compound, space group, method, min. optical phonon freq. at Γ (imag. as negative) [cm-1]
WTiSeTe3, P3m1, rev-vdW-DF2, 21.55